Calculated properties

4H-carborundum [P6₃mc], F–B defect pair (Fᵢ–B_Si), most favourable atomic arrangement for each defect charge / r2SCAN (remark: not checked against measurements) / relaxation volume (charge 0) 4.1 Å³ / slope of the formation energy with tensile biaxial strain in the (001) plane (charge 0) 154 meV/% / slope of the formation energy with tensile strain under uniaxial stress along [100] (charge 0, minimum over orientations) 52 meV/% / slope of the formation energy with tensile strain under uniaxial stress along [100] (charge 0, maximum over orientations) 74 meV/%
diamond cubic Si [Fd-3m], C on Si's site next to interstitial Cr, in its lowest form at each charge / DD-r2SCAN / relaxation volume (charge 0) -8.0 Å³ / slope of the formation energy with tensile biaxial strain in the (001) plane (charge 0, minimum over orientations) 59 meV/% / slope of the formation energy with tensile biaxial strain in the (001) plane (charge 0, maximum over orientations) 68 meV/% / slope of the formation energy with tensile strain under uniaxial stress along [110] (charge 0, minimum over orientations) -48 meV/% / slope of the formation energy with tensile strain under uniaxial stress along [110] (charge 0, maximum over orientations) 103 meV/%
HfO₂ (hafnium(IV) oxide) [Pca2₁], vacancy–F defect pair (v_O–F_O), most favourable atomic arrangement for each defect charge / HSE06 (remark: not checked against measurements) / relaxation volume (charge +1, Fermi level at the valence band top) -1.4 Å³ / relaxation volume (charge +1, Fermi level at the conduction band bottom) 0.0 Å³ / slope of the formation energy with tensile biaxial strain in the (001) plane (charge +1, Fermi level at the valence band top) 9 meV/% / slope of the formation energy with tensile strain under uniaxial stress along [100] (charge +1, Fermi level at the valence band top) -13 meV/%